Calculated properties

| Crystal | Space group | Case | Theory | Remark | Result |
|---|---|---|---|---|---|
| TiVO4 | I-4m2 | initially of Imm2 symmetry | GGA-PBEsol | - | V/N 10.9 Å³ per atom |
| LaMgBiSb | P4/nmm | - | MACE-MPA-0 (machine-learned potential) | - | elastic constant C44 24.10 GPa |
| V5Fe3CoSb4 | R3m | - | GGA-PBE | - | heat of formation -0.11 eV atom⁻¹ |
| ordered WSe1.5S0.5 | - | two-dimensional structure | GGA-PBEsol | doubtful | effective mass of electrons 0.45 m_0 |
| HfSnS4 | - | two-dimensional structure | r²SCAN | doubtful: it includes the strain energy of another functional's geometry | heat of formation -1.11 eV atom⁻¹ |
| Ga2Al3N2As3 | R3m | - | GGA-PBE | - | theoretical density 4.307 g cm⁻³; average nearest-neighbor distance 2.178 Å; unit-cell parameter a 3.705 Å; c-axis length 46.03 Å; mean bond length between the N site and its 4 nearest neighbours 2.131 Å |
| KLaRu2O6 | Amm2 | - | MACE-MPA-0 (machine-learned potential) | - | lowest optical phonon frequency at Γ (imaginary shown as negative) 88.80 cm⁻¹ |
| Fe2GeC4 | Fd-3m | - | optB88-vdW | - | N(E) within ~0.4 eV of EF 0.602 states/eV per atom; spin polarization near the Fermi level -7.45 %; largest local magnetic moment (spin contribution) 1.413 μ_B |